At the r²SCAN+rVV10 level, Ge3Si [C2/m] shows a volume of 22.0 Å³ per atom.